crystal, symmetry, case, theory, remark, total spin moment per cell [μB], maximum local spin moment [μB]
Ti2Sn3S5Se5, P3m1, "Sb substituting for Sn (site 3 of 3), 11.1% Sb", DFT-LDA, doubtful, 0.000, 0.000
CsRbFCl, P4mm, "neutral Cl vacancy, 32-atom cell", DFT-LDA, doubtful, 0.000, 0.000